With RPBE ΔSCF on r2SCAN+rVV10 geometries, we obtain for an N atom (in H3N2; bonded to 2 H and N, and to Ti of the surface) of the adsorbed product of the step N2H4 → NHNH2* + H* (N2H4 dissociates at a bond to H) on clean TiN(100) (coverage = 0.86/nm2) (remark: not checked against measurements; the program warned about the relaxation's electronic state; the product may have lower forms) an EB(N 1s) + Φ(adsorbate-free surface) − EB(N 1s, N bonded to 2 H and N in N2H4 gas) of -2.62 eV.
Calculations on an N atom (in C6H14NSi; bonded to 2 C and Si) of reacted SiH3(NiPr2) (split into C6H14NSi (on Pd) and 3 × H (on Pd)) on pristine Pd(111) (coverage = 0.95/nm2) with RPBE ΔSCF on r2SCAN+rVV10 geometries (remark: not checked against measurements; other products may be lower) yield a ΔBE(N 1s) vs. N bonded to 2 C and Si in SiH3(NiPr2)(g) (adsorbate-free surface work function added) of -0.51 eV.
With PBEsol ΔSCF on r2SCAN+rVV10 geometries, we obtain for an N atom (in a molecule with no bond to the surface; bonded to 2 H and C; accepting an H bond from O) of intact adsorbed ethylenediamine on α-cristobalite SiO2(101) surface with 4.9 single silanol groups per nm² (coverage = 0.61/nm2) (remark: not checked against measurements) a core-level N 1s binding-energy shift (relative to N bonded to 2 H and C in gaseous ethylenediamine, a mean over 2 such atoms) of 1.10 eV.
With PBEsol ΔSCF on r2SCAN+rVV10 geometries, we obtain for an N atom (in C6H18HfN3; bonded to 2 C and Hf) of the adsorbed product of the step Hf(NMe2)4 → Hf(NMe2)3* + NMe2* on bare Ta(110) (coverage 0.81 per nm²) (remark: not checked against measurements; the product may have lower forms; the hole is probably overscreened in this small cell; a charge-transfer final state, so the main line may lie higher) a N 1s CLS (reference: N bonded to 2 C and Hf in gaseous Hf(NMe2)4, adsorbate-free surface WF added) of 0.08 eV.
With r2SCAN ΔSCF on r2SCAN+rVV10 geometries, we obtain for an N atom (bonded to 2 C and Hf) of intact adsorbed Hf(NMe2)4 on bare (0001)-oriented slab of hexagonal La2O3 (coverage = 0.83/nm2) (remark: not checked against measurements; a little less sure, as it converged slowly) a ΔEB(N 1s) vs. N bonded to 2 C and 1 Hf in Hf(NMe2)4(g) of -1.19 eV and an electronic relaxation contribution to the nitrogen 1s core-electron binding energy shift relative to N bound to 2 C and Hf in gas-phase Hf[N(CH3)2]4 of -0.88 eV.
Calculations on an N atom (in C4H12NSi; bonded to 2 C and Si, and to Si of the surface) of reacted SiMe3(NMe2) (split into C4H12NSi (on C and Si) and CH3 (on Si)) on clean hexagonal 4H-SiC(11-20) (coverage = 0.93/nm2) with HSE06 ΔSCF on r2SCAN+rVV10 geometries (remark: not checked against measurements; other products may be lower) yield a N 1s BE shift referenced to N attached to 2 C and one Si in TMSDMA vapor of 1.89 eV.
Calculations on an N atom (bonded to 4 Ti at 2.04 to 2.20 Å and 1 Hf at 2.30 Å; 2.1 Å from the defect's centre; in the electrode's outer plane against the amorphous HfO2) at a Ti vacancy (in the electrode's outer plane against the amorphous HfO2) in a stack of TiN(001)/a-HfO2/a-SiO2/TiN(001) with 1.7 nm⁻² of excess O with PBEsol ΔSCF on r2SCAN geometries (remark: atoms' shifts narrowly missed their lab check; one small model of the interface; the stack has a lower, rebuilt form) yield a defect-induced shift in the N 1s binding energy of the same atom of -0.59 eV, an initial-state component of the N 1s CLS vs. the same atom in the defect-free cell of -0.54 eV and a final-state relaxation contribution to the N 1s BE shift vs. the same atom with no defect of -0.05 eV.
Calculations on an N atom (bonded to 2 C and Hf; accepting an H bond from O) of intact adsorbed HfCp(NMe2)3 on amorphous HfO2 surface at a coverage of 6.7 OH per nm² (coverage = 0.84/nm2) with PBEsol ΔSCF on r2SCAN+rVV10 geometries (remark: not checked against measurements; one small patch, and a learned potential made the glass; at best metastable, as a reacted form is lower; a bond of the surface opens) yield a N 1s core-level shift (CLS) vs. N bonded to 2 C and Hf in gas-phase CpHf(NMe2)3, averaged over 3 such atoms of -0.33 eV.
Calculations on the point defect Ir_i in beta-silicon nitride (charge -3, atom: N with 4 Si at 1.80 to 1.95 Å, 2.8 Å from the defect) with PBEsol ΔSCF on r2SCAN geometries (remark: such values missed their lab check) yield a nitrogen 1s core-electron binding energy minus its value at the same site in the defect-free lattice of -2.78 eV and a N 1s core-level shift with respect to the site-averaged pristine bulk value of -2.69 eV.
With r2SCAN ΔSCF on r2SCAN+rVV10 geometries, we obtain for an N atom (bonded to N and O, and to Cu of the surface) of intact adsorbed N2O on pristine Cu(100) (coverage = 0.99/nm2) (remark: not checked against measurements; at best metastable, as a reacted form is lower) a core-level N 1s binding-energy shift (relative to N bonded to N and O in gaseous N2O, after adding the adsorbate-free surface's work function) of -8.20 eV, an initial-state part of the N 1s shift (relative to N bonded to N and O in gaseous N2O, after adding the adsorbate-free surface's work function) of -2.73 eV and a final-state (screening) part of the N 1s shift (relative to N bonded to N and O in gaseous N2O, after adding the adsorbate-free surface's work function) of -5.47 eV.
With PBEsol ΔSCF on r2SCAN geometries, we obtain for the Sc_Ga-H_i associate in gallium(III) nitride (charge -1, atom: N with 3 Ga at 1.90 to 1.95 Å and 1 Sc at 2.08 Å, 2.1 Å from the defect) (remark: such values missed their lab check) a N 1s binding energy shift with respect to the pristine bulk of -1.06 eV.
Calculations on an N atom (bonded to 2 C and Ta; one of 2 alike) of intact adsorbed Ta(NMe2)5 on pristine Ru(0001) (coverage = 0.99/nm2) with PBEsol ΔSCF on r2SCAN+rVV10 geometries (remark: not checked against measurements; at best metastable, as a reacted form is lower; the hole is probably overscreened in this small cell; a charge-transfer final state, so the main line may lie higher) yield a core-level N 1s binding-energy shift (relative to N bonded to 2 C and Ta in gaseous Ta(NMe2)5, a mean over 5 such atoms, after adding the adsorbate-free surface's work function) of 0.11 eV.
With PBEsol ΔSCF on r2SCAN+rVV10 geometries, we obtain for an N atom (in NH2; bonded to 2 H, and to 2 Co of the surface) of the adsorbed product of the step NH3 → NH2* + H* (NH3 dissociates at a bond to H) on pristine Co(0001) (coverage = 1.19/nm2) (remark: not checked against measurements; the product may have lower forms) a N 1s BE shift from N with 3 bonded H neighbors in NH3 vapor (WF of the adsorbate-free surface added) of -2.60 eV.
Calculations on an N atom (bonded to 3 Ga at 1.84 to 1.85 Å; 0.0 Å from the defect's centre; 1.0 Å into the Al0.25Ga0.75N from the interface at the N face (000-1) of Al0.25Ga0.75N) at an N dangling bond (backed by three Ga) (charge -1; 1.0 Å into the Al0.25Ga0.75N from the interface at the N face (000-1) of Al0.25Ga0.75N) in a stack of Si3N4 on the polar faces of Al0.25Ga0.75N with HSE06 ΔSCF (remark: atoms' shifts narrowly missed their lab check; one small model of the interface) yield a N 1s CLS vs. the mean BE in the defect-free Al0.25Ga0.75N interior of -1.53 eV.
Calculations on an N atom (bonded to 2 C and Hf; accepting an H bond from O; one of 3 alike) of intact adsorbed Hf(NMe2)4 on hydroxylated MgO(111) substrate with 13.1 × 10¹⁴ bridging OH groups/cm² (coverage = 1.09/nm2) with r2SCAN ΔSCF on r2SCAN+rVV10 geometries (remark: not checked against measurements) yield a ΔEB(N 1s) vs. N bonded to 2 C and 1 Hf in Hf(NMe2)4(g) of -1.84 eV, an initial-state (IS) shift of the N 1s core-electron binding energy from that of N attached to 2 C and Hf in gaseous Hf[N(CH₃)₂]₄ of -1.07 eV and an electronic relaxation contribution to the nitrogen 1s core-electron binding energy shift relative to N bound to 2 C and Hf in gas-phase Hf[N(CH3)2]4 of -0.77 eV.
Calculations on an N atom (in C4H13N2OSn; bonded to 2 C and Sn, and to Zn of the surface) of the adsorbed product of the step O-Sn(NMe2)3* + H2O → O-Sn(NMe2)2(OH)* + HNMe2 (earlier: Sn(NMe2)4 binds at O-H and loses NMe2 as HNMe2) on hydroxylated wurtzite ZnO(0001), with 5.6 bridging OH per nm² (coverage 0.92 per nm²) with PBEsol ΔSCF on r2SCAN+rVV10 geometries (remark: not checked against measurements; the slab has an unscreened polarization field; the product may have lower forms) yield a shift in N 1s binding energy from that of N bonded to 2 C and Sn in tetrakis(dimethylamido)tin(IV) vapour of -1.91 eV.
Calculations on an N atom (bonded to 4 Ga at 1.94 to 1.97 Å; 5.1 Å from the defect's centre; 1.0 Å into the Al0.25Ga0.75N from the interface at the Ga face (0001) of GaN) at an N vacancy (charge +1; 6.1 Å into the Al0.25Ga0.75N from the interface at the Ga face (0001) of GaN) in a stack of coherent epitaxial film of Al0.25Ga0.75N on the (0001) surface of GaN with r2SCAN ΔSCF on HSE06 geometries (remark: atoms' shifts narrowly missed their lab check; one small model of the interface; the alloy is an ordered stand-in) yield a defect-induced shift in the N 1s binding energy of the same atom of 0.33 eV.
Calculations on an N atom (bonded to 1 H at 1.01 Å and 2 Si at 1.69 to 1.73 Å; 3.2 Å from the defect's centre; 5.0 Å into the amorphous Si3N4 from the other interface) at an N vacancy (charge 0; spin moment 1 μB; 4.2 Å into the amorphous Si3N4 from the interface) in a stack of Si3N4 on Si(111) with HSE06 ΔSCF (remark: atoms' shifts narrowly missed their lab check; one small model of the interface; the mean of any spin-split line; atoms move off their sites) yield a ΔBE(N 1s) vs. the interior mean of defect-free amorphous Si3N4 of 0.04 eV.
With PBEsol ΔSCF on r2SCAN geometries, we obtain for an N atom (bonded to 6 Ti at 2.08 to 2.25 Å; 2.8 Å from the defect's centre; 4.4 Å into the electrode from the electrode's other outer plane) at an N vacancy (4.4 Å into the electrode from the electrode's outer plane) in a stack of monoclinic HfO2(010) slab contacted on both sides by TiN(001), with a surplus of 7.5 O atoms nm⁻² (remark: atoms' shifts narrowly missed their lab check; one small model of the interface) a defect-induced shift in the N 1s binding energy of the same atom of -0.04 eV, an initial-state component of the N 1s CLS vs. the same atom in the defect-free cell of -0.05 eV and a final-state relaxation contribution to the N 1s BE shift vs. the same atom with no defect of 0.01 eV.
Calculations on an N atom (in C8H25HfN4; bonded to H, 2 C and Hf) of reacted Hf(NMe2)4 (split into C6H18HfN3 (on O) and C2H7N (with H from the slab, with no bond to the surface)) on AlN (10-10) face with all top aluminum sites singly occupied by OH and all top nitrogen sites singly occupied by hydrogen (coverage = 1.08/nm2) with HSE06 ΔSCF on r2SCAN+rVV10 geometries (remark: not checked against measurements; the surface is metastable, as it has a lower form; other products may be lower) yield a ΔEB(N 1s) vs. N bonded to 2 C and 1 Hf in Hf(NMe2)4(g) of 1.26 eV.
With r2SCAN ΔSCF on HSE06 geometries, we obtain for an N atom (bonded to 1 H at 1.01 Å and 2 Si at 1.71 to 1.75 Å; 5.1 Å from the defect's centre; 2.9 Å into the amorphous Si3N4 from the other interface) at an N vacancy (charge -1; 5.8 Å into the amorphous Si3N4 from the interface) in a stack of SiO2/Si3N4 (remark: atoms' shifts narrowly missed their lab check; one small model of the interface; a lower structure may be missing) a ΔBE(N 1s) vs. the interior mean of defect-free amorphous Si3N4 of 0.24 eV.
With RPBE ΔSCF on r2SCAN+rVV10 geometries, we obtain for an N atom (bonded to 2 C and Hf, and to Si of the surface; one of 2 alike) of intact adsorbed Hf(NEtMe)4 on bare (010) surface of NiSi (space group Pnma, b < a and b < c) (coverage = 0.44/nm2) (remark: not checked against measurements; the thin slab distorts; the surface is metastable, as it has a lower form) a core-level N 1s binding-energy shift (relative to N bonded to 2 C and Hf in gaseous Hf(NEtMe)4, after adding the adsorbate-free surface's work function) of 1.24 eV.
With PBEsol ΔSCF on r2SCAN+rVV10 geometries, we obtain for an N atom (bonded to 2 C and Si, and to In of the surface) of intact adsorbed SiMe3(NMe2) on clean InP(110) (coverage = 0.68/nm2) (remark: not checked against measurements) a N 1s BE shift referenced to N attached to 2 C and one Si in TMSDMA vapor of 0.38 eV.
Calculations on an N atom (in C8H24N4Ta; bonded to 2 C and Ta; N-C 1.45 to 1.46 Å, N-Ta 1.97 Å) of reacted Ta(NMe2)5 (split into C8H24N4Ta (on Ge) and C2H6N (on Ge)) on bare Ge(100) in the p(2×2) buckled-dimer reconstruction (coverage = 0.78/nm2) with PBEsol ΔSCF on r2SCAN+rVV10 geometries (remark: not checked against measurements; other products may be lower) yield a N 1s core-level shift referenced to N with 2 C neighbours and one Ta neighbour in Ta(NMe2)5 vapour, averaged over 5 such atoms of 0.63 eV.
Calculations on an N atom (bonded to 3 Si at 1.69 to 1.79 Å; 4.5 Å from the defect's centre; 0.7 Å into the amorphous Si2N2O from the interface) at an N vacancy (charge -1; 3.2 Å into the amorphous Si2N2O from the interface) in a stack of Si(001)–Si2N2O interface with PBEsol ΔSCF on HSE06 geometries (remark: atoms' shifts narrowly missed their lab check; one small model of the interface) yield a defect-induced shift in the N 1s binding energy of the same atom of -0.28 eV, an initial-state component of the N 1s CLS vs. the same atom in the defect-free cell of -0.29 eV and a final-state relaxation contribution to the N 1s BE shift vs. the same atom with no defect of 0.01 eV.
With HSE06 ΔSCF on r2SCAN+rVV10 geometries, we obtain for an N atom (in C6H18N3V; bonded to 2 C and V; one of 3 alike) of the adsorbed product of the step Si-H* + V(NMe2)4 → Si-V(NMe2)3* + HNMe2 on (2×1)-reconstructed Si(100) surface with each dimer atom capped by one H (coverage = 0.85/nm2) (remark: not checked against measurements; the product may have lower forms) a ΔEB(N 1s) relative to N bound to 3 H in NH3(g) of -2.89 eV.
With r2SCAN ΔSCF on r2SCAN+rVV10 geometries, we obtain for an N atom (in C4H13N2OTi; bonded to 2 C and Ti, and to Ga of the surface) of the adsorbed product of the step O-Ti(NMe2)3* + H2O → O-Ti(NMe2)2(OH)* + HNMe2 (earlier: Ti(NMe2)4 binds at O-H and loses NMe2 as HNMe2) on amorphous InGaZnO4 with 6.9 OH per nm² (coverage 0.86 per nm²) (remark: not checked against measurements; one small patch, and a learned potential made the glass; the surface is metastable, as it has a lower form; the product may have lower forms) a N 1s core-level shift with respect to N bound to 2 C and Ti in gaseous Ti(NMe2)4 of 0.41 eV, an initial-state part of the N 1s shift (relative to N bonded to 2 C and Ti in gaseous Ti(NMe2)4) of 1.19 eV and a final-state (screening) part of the N 1s shift (relative to N bonded to 2 C and Ti in gaseous Ti(NMe2)4) of -0.78 eV.
With PBEsol ΔSCF on r2SCAN geometries, we obtain for the N_O-Si_Y associate in cubic yttrium(III) oxide (Ia-3) (charge 0, on the Y site with 6 O at 2.25 to 2.33 Å, atom: N with 1 Si at 1.74 Å and 3 Y at 2.43 to 2.48 Å, part of the defect) (remark: such values missed their lab check) a N 1s core-level shift with respect to N_O in the -1 charge state of 1.05 eV.
With PBEsol ΔSCF on HSE06 geometries, we obtain for an N atom (bonded to 4 Ga at 1.91 to 2.00 Å; 2.4 Å from the defect's centre; 3.2 Å into the GaN from the interface at the N face (000-1) of GaN) at interstitial H (charge -1; 4.6 Å into the GaN from the interface at the N face (000-1) of GaN) in a stack of Si3N4 on polar GaN surfaces (remark: atoms' shifts narrowly missed their lab check; one small model of the interface) a N 1s CLS vs. the mean BE in the defect-free GaN interior of -0.67 eV, an initial-state part of ΔEB(N 1s) w.r.t. the mean EB of interior sites in GaN with the defect absent of -0.64 eV and a ΔEB(N 1s), final-state component, referred to the average line inside the GaN in the defect-free structure of -0.03 eV.
Calculations on an N atom (in C11H24N3Zr; bonded to H, 2 C and Zr) of reacted ZrCp(NMe2)3 (turned into C11H24N3Zr (with H from the slab, on O)) on hydroxyl-covered anatase TiO2(001) with a terminal OH density of 4.7 × 10¹⁴ cm⁻² (coverage = 0.78/nm2) with r2SCAN ΔSCF on r2SCAN+rVV10 geometries (remark: not checked against measurements; the real surface's full reconstruction is left out; other products may be lower) yield a N 1s core-level binding-energy shift relative to N bonded to 2 C and Zr in gaseous ZrCp(NMe2)3, averaged over 3 such atoms of 2.30 eV, an initial-state part of the N 1s shift (relative to N bonded to 2 C and Zr in gaseous ZrCp(NMe2)3, a mean over 3 such atoms) of 2.63 eV and a final-state (screening) part of the N 1s shift (relative to N bonded to 2 C and Zr in gaseous ZrCp(NMe2)3, a mean over 3 such atoms) of -0.33 eV.
Calculations on an N atom (in C8H24N4Ta; bonded to 2 C and Ta) of the adsorbed product of the step Ta(NMe2)5 → Ta(NMe2)4* + NMe2* on pristine W(110) (coverage = 0.88/nm2) with RPBE ΔSCF on r2SCAN+rVV10 geometries (remark: not checked against measurements; the product may have lower forms; the hole is probably overscreened in this small cell; a charge-transfer final state, so the main line may lie higher) yield a core-level N 1s binding-energy shift (relative to N bonded to 2 C and Ta in gaseous Ta(NMe2)5, a mean over 5 such atoms, after adding the adsorbate-free surface's work function) of 0.42 eV.
Calculations on an N atom (bonded to 2 Al at 1.90 to 1.91 Å and 2 Ga at 1.95 to 1.97 Å; 3.2 Å from the defect's centre; 4.1 Å into the Al0.25Ga0.75N from the interface at the Ga face (0001) of Al0.25Ga0.75N) at an N vacancy (charge +1; 4.0 Å into the Al0.25Ga0.75N from the interface at the Ga face (0001) of Al0.25Ga0.75N) in a stack of Al2O3/Al0.25Ga0.75N(0001) with r2SCAN ΔSCF on HSE06 geometries (remark: atoms' shifts narrowly missed their lab check; one small model of the interface; the glass has partly ordered) yield a N 1s CLS vs. the mean BE in the defect-free Al0.25Ga0.75N interior of 0.25 eV.